{"compound": "Sr2AlMoO6", "space_group": "I4/mmm", "method": "hybrid DFT (HSE06)", "magnitude of the largest Mo magnetic moment within atomic spheres [μB]": 0.48}